r-boron nitride, nanosheet, 1 monolayer; LDA; directional harmonic mean hole mass ⟨1/mh*⟩⁻¹ 0.615 m0